Calculated properties

Crystal  Symmetry  Functional  Result
tetragonal Ca2Ni4As3P  #115  r²SCAN  L* 73; a* coordinate in CIELAB color space 4; CIELAB yellow-blue coordinate b* 16; metric chroma C*_ab 16
hexagonal W3MoSe2S6  #187  r2SCAN+rVV10  conduction-band density-of-states effective mass 1.3 m₀; N_c at 300 K 3.7e+19 cm^-3; CB1–CB2 separation 0.34 eV; valence-band hole effective mass 0.86 m₀; density of states effective mass of holes 1.0 m₀; effective density of states at the valence band edge at 300 K 2.5e+19 cm^-3
orthorhombic Cs4Ag2SbP  #38  r2SCAN+rVV10  energy separation ΔE to the next valence band 0.43 eV
rhombohedral Sc4RhPd2Au  #166  r²SCAN  EFG tensor eigenvalue V_zz for Rh 1.30 ×10²¹ V/m²; Rh quadrupolar asymmetry parameter η_Q 0.00; EFG tensor eigenvalue V_zz for Pd -0.45 ×10²¹ V/m²; Pd quadrupolar asymmetry parameter η_Q 0.00; size of the Pd NMR quadrupolar coupling C_Q 7.15 MHz; highest Pd NQR frequency 2.14 MHz